Calculated properties

spinel Fe$_{2}$MnO$_{4}$ (Fd$\bar{3}$m), start: HSE06 by spin-polarised G0W0@HSE06 (with r2SCAN+U's spin-orbit coupling added) => band gap by G0W0 from HSE06 with spin-orbit coupling 2.37 eV, splitting of the conduction edge between the spins by G0W0 from HSE06 with spin-orbit coupling 2.06 eV, margin from the conduction edge up to the lowest empty d level by G0W0 from HSE06 with spin-orbit coupling 0.00 eV